First-principles data

compound	space group	theory	remark	E_mix (ref. ScRu and TiRu, both Pm-3m) [meV per atom]
Sc2TiRu3	P-3m1, No. 164	DFT-LDA	doubtful: it includes the strain energy of another functional's geometry	-3.020